Simulation summary

PBE+D3(BJ) run on GaBP2 (P-4m2) finished: hole mass (harmonic mean over directions) = 0.242 m_e